Computed values

At the r²SCAN level, monoclinic lithium dysprosium tetraphosphate (LiDyP4O12) (space group C2/c) (evaluated at temperature T = 300 K) shows a 50% thermal conductivity accumulation frequency of 53 cm-1 and a 90% thermal conductivity accumulation frequency of 183 cm-1. According to r²SCAN, triclinic SrCuCr2O8 (space group P-1) (evaluated at temperature T = 300 K) has a 50% thermal conductivity accumulation frequency of 60 cm-1 and a 90% thermal conductivity accumulation frequency of 358 cm-1. At the r²SCAN level, monoclinic Sm2(CN2)3 (space group C2/m) (evaluated at temperature T = 300 K) shows a 50% thermal conductivity accumulation frequency of 66 cm-1 and a 90% thermal conductivity accumulation frequency of 150 cm-1. According to r²SCAN, monoclinic tricalcium disilicate (Ca3Si2O7) (space group P21/c) (evaluated at temperature T = 600 K) has a 50% thermal conductivity accumulation frequency of 66 cm-1 and a 90% thermal conductivity accumulation frequency of 440 cm-1.